monoclinic Rb₂Ag₂ThTe₄ in C2/m, No. 12
functional: r2SCAN+rVV10
density of states effective mass for electrons: 0.77 m_0
NC (300 K): 1.7e+19 cm^-3
spacing of the two lowest CBs: 0.95 eV
hole effective mass: 0.66 m_0
valence band DOS mass: 1.4 m_0
effective density of states at the valence band edge at 300 K: 4.1e+19 cm^-3

C13H12ClCuN9S in Cmc21
functional: r2SCAN+rVV10
density of states effective mass for electrons: 18 m_0
NC (300 K): 2e+21 cm^-3
energy of the next same-spin conduction band above the lowest conduction band: 0.00 eV
energy distance to the bottom of the conduction band of opposite spin: 1.48 eV
hole effective mass: 12 m_0
valence band DOS mass: 7.1 m_0

cubic Rb₂NaIrO₆ in Fm-3m, No. 225
functional: r2SCAN
density of states effective mass for electrons: 2.6 m_0
NC (300 K): 1e+20 cm^-3
spacing of the two lowest CBs: 0.56 eV
hole effective mass: 4.2 m_0
valence band DOS mass: 13 m_0
effective density of states at the valence band edge at 300 K: 1.2e+21 cm^-3

monoclinic Li₂Sc₂TiS₆ in C2/m, No. 12
functional: r2SCAN
density of states effective mass for electrons: 2.4 m_0
NC (300 K): 9.2e+19 cm^-3
spacing of the two lowest CBs: 0.11 eV
hole effective mass: 0.57 m_0
valence band DOS mass: 1.0 m_0
effective density of states at the valence band edge at 300 K: 2.5e+19 cm^-3

rhombohedral RbK₂Cu₃P₂ in R-3m, No. 166
functional: r2SCAN
density of states effective mass for electrons: 1.1 m_0
NC (300 K): 2.9e+19 cm^-3
spacing of the two lowest CBs: 0.46 eV
hole effective mass: 1.2 m_0
valence band DOS mass: 2.3 m_0
effective density of states at the valence band edge at 300 K: 8.5e+19 cm^-3

rhombohedral Cs₄Y₃ScSe₈ in R-3m, No. 166
functional: r2SCAN+rVV10
density of states effective mass for electrons: 0.86 m_0
NC (300 K): 2e+19 cm^-3
spacing of the two lowest CBs: 0.02 eV
hole effective mass: 0.73 m_0
valence band DOS mass: 1.5 m_0
effective density of states at the valence band edge at 300 K: 4.6e+19 cm^-3

monoclinic CaTa₂O₃(PO₄)₂ in C2/c, No. 15
functional: r2SCAN
density of states effective mass for electrons: 4.8 m_0
NC (300 K): 2.7e+20 cm^-3
spacing of the two lowest CBs: 0.00 eV
hole effective mass: 4.4 m_0
valence band DOS mass: 4.1 m_0
effective density of states at the valence band edge at 300 K: 2.1e+20 cm^-3

orthorhombic SbSeCl in Pnma, No. 62
functional: r2SCAN+rVV10
density of states effective mass for electrons: 1.5 m_0
NC (300 K): 4.8e+19 cm^-3
spacing of the two lowest CBs: 0.00 eV
hole effective mass: 2.3 m_0
valence band DOS mass: 3.1 m_0
effective density of states at the valence band edge at 300 K: 1.3e+20 cm^-3

tetragonal LaBiO₄ in I4₁/a, No. 88
functional: r2SCAN
density of states effective mass for electrons: 0.50 m_0
NC (300 K): 8.8e+18 cm^-3
spacing of the two lowest CBs: 1.21 eV
hole effective mass: 4.3 m_0
valence band DOS mass: 11 m_0
effective density of states at the valence band edge at 300 K: 9.1e+20 cm^-3

rhombohedral RbKLiAlF₆ in R-3m, No. 166
functional: r2SCAN
density of states effective mass for electrons: 0.54 m_0
NC (300 K): 9.9e+18 cm^-3
spacing of the two lowest CBs: 1.77 eV
hole effective mass: 10 m_0
valence band DOS mass: 7.2 m_0
effective density of states at the valence band edge at 300 K: 4.9e+20 cm^-3

monoclinic RbCr₃S₅ in C2/m, No. 12
functional: r2SCAN
density of states effective mass for electrons: 2.9 m_0
NC (300 K): 1.3e+20 cm^-3
energy of the next same-spin conduction band above the lowest conduction band: 0.04 eV
hole effective mass: 5.6 m_0
valence band DOS mass: 6.7 m_0
effective density of states at the valence band edge at 300 K: 4.3e+20 cm^-3

tetragonal SrCaTe₄ in P4/nbm, No. 125
functional: r2SCAN+rVV10
density of states effective mass for electrons: 2.3 m_0
NC (300 K): 8.7e+19 cm^-3
spacing of the two lowest CBs: 0.09 eV
hole effective mass: 0.35 m_0
valence band DOS mass: 0.45 m_0
effective density of states at the valence band edge at 300 K: 7.5e+18 cm^-3